GaAl3P2As2 [Pm], +2.4% uniaxial strain along [001], other dimensions held by PBEsol => mean distance to the nearest neighbour 2.412 Å, shortest distance from P to its first shell of neighbours 2.400 Å, longest distance from P to its first shell of neighbours 2.410 Å
MgFeCr₄O₈ [Imm2] by PBEsol (remark: doubtful: it includes the strain energy of another functional's geometry) => formation energy -1.98 eV/atom
cubic CsO4Cl [F-43m], -1% uniaxial strain along [110] by MACE-MPA-0+D3(BJ) (machine-learned potential) => energy relative to the unstrained cell 0.071 meV/atom, uniaxial stress, positive in tension -0.105 GPa
SrCaFe₂O₆ [P4/mmm], biaxially strained by +3% in the (100) plane, cell otherwise fixed by SevenNet-l3i5 (machine-learned potential) => energy relative to the unstrained cell 17.54 meV/atom, mean in-plane stress, positive in tension 7.692 GPa